Calculated properties

Q: What does r2SCAN give for monoclinic LuS$_2$ (C2/m)?
A: The average volume per atom is 21.6 Å³ per atom.

Q: What does LDA give for orthorhombic CaHf$_2$N$_4$Sc (110) (Imma) (t$_{film}$ = 9.1 Å) (remark: doubtful: it includes the strain energy of another functional's geometry)?
A: The surface energy per unit area is 1.60 J/m2.

Q: What does r2SCAN give for orthorhombic Hf$_5$NbRu$_6$ (001) (Immm) (t$_{film}$ = 20.3 Å)?
A: The N(E) within ~0.2 eV of E$_F$ is 0.426 states/eV per atom.

Task: estimate the rSCAN result for Cs4Se2TeS3 (P1) (remark: doubtful: it includes the strain energy of another functional's geometry).
Answer: excess enthalpy over a mechanical mixture of Cmc21 Cs$_2$SeS$_2$ and Cmc21 Cs$_2$SeTe$_2$ 14.77 meV atom⁻¹